According to r2SCAN ΔSCF on HSE06+D3(BJ) geometries, a Hf atom (bonded to 5 O at 1.94 to 2.55 Å and 1 S at 2.92 Å; 2.0 Å from the defect's centre; 1.4 Å into the amorphous HfO2 from the interface) at an O dangling bond (backed by two Hf) (charge -1; 1.2 Å into the amorphous HfO2 from the interface) in a stack of amorphous HfO$_2$ on single-layer MoS$_2$ (remark: atoms' shifts narrowly missed their lab check; one small model of the interface; the frozen core made Hf's shifts 21% too large in test molecules) has a Hf 4f core-level shift relative to the same atom in the defect-free structure of -0.68 eV.
According to PBEsol ΔSCF on r2SCAN geometries, an aluminum dopant on a hafnium site neighboring a lanthanum dopant on a hafnium site in m-hafnium oxide (charge -2, atom: Hf with 7 O at 2.06 to 2.30 Å, 3.3 Å from the defect) (remark: such values missed their lab check, which had only other elements; the frozen core may make Hf's shifts 10 to 20% too large) has a ΔE$_B$(Hf 4f) relative to the perfect crystal of -0.70 eV.